Simulation summary

- Al3Sc in Pm-3m, free-standing 0.72 nm thick (110) film, 5 atomic layers, both faces Al-terminated: r2SCAN (remark: this method missed its lab check on elements' work functions) work function Φ 4.15 eV
- an adlayer of CH3O on Al-terminated θ-CuAl2(001), 1.46 nm² cell: rev-vdW-DF2 Φ at 0.7 adsorbates per nm² 3.70 eV, average Bader charge per adsorbate at a coverage of 0.7 nm⁻² -0.97 e, Φ at 2.7 adsorbates per nm² 2.79 eV, average Bader charge per adsorbate at a coverage of 2.7 nm⁻² -0.99 e
- cubic Pt-Al compound PtAl in P2₁3, substrate-free layer, 0.69 nm thick, parallel to the (110) plane, 12 atomic layers, both faces Al-terminated and cut 0.65 Å above the next Al/Pt layer: RPBE on rescaled r2SCAN geometries (remark: this method missed its lab check on elements' work functions) work function Φ 4.50 eV
- initially bare Al(110), after adsorbing 4.4 Cl per nm², 0.90 nm² cell: RPBE//r2SCAN+rVV10 (remark: r2SCAN+rVV10 missed its lab check on level shifts) Φ 5.02 eV, work function change upon surface modification 1.00 eV
- adlayer of MoCp on Si-terminated hexagonal MoSi2(10-11), 1.78 nm² cell: rev-vdW-DF2 Φ at 0.6 adsorbates per nm² 4.58 eV, average Bader charge per adsorbate at a coverage of 0.6 nm⁻² 0.33 e, Φ at 1.1 adsorbates per nm² 4.24 eV, average Bader charge per adsorbate at a coverage of 1.1 nm⁻² 0.30 e, Φ at 1.7 adsorbates per nm² 4.06 eV, average Bader charge per adsorbate at a coverage of 1.7 nm⁻² 0.25 e
- OH(ads) on W(110), 1.14 nm² cell: rev-vdW-DF2 Φ at 0.9 adsorbates per nm² 4.60 eV, average Bader charge per adsorbate at a coverage of 0.9 nm⁻² -0.64 e, Φ at 3.5 adsorbates per nm² 4.18 eV, average Bader charge per adsorbate at a coverage of 3.5 nm⁻² -0.61 e, Φ at 5.3 adsorbates per nm² 4.23 eV, average Bader charge per adsorbate at a coverage of 5.3 nm⁻² -0.61 e
- coherently strained Co on Cu(111), 1 monolayer: r2SCAN+rVV10 Φ 5.55 eV, shortest adlayer–Cu(substrate) interatomic distance, first adlayer 2.52 Å, mean Bader charge per first-layer atom 0.01 e, magnitude of the Hirshfeld spin population N↑ − N↓ per atom in the top layer 1.80 μ_B, surface-layer d-band centre with respect to the Fermi level -1.52 eV
- cubic elemental rhodium in Fm-3m, freestanding 1.21-nm-diameter nanowire oriented along the [100] direction, 32 atoms per repeat: RPBE on rescaled r2SCAN geometries (remark: this method missed its lab check on elements' work functions) work function Φ 4.40 eV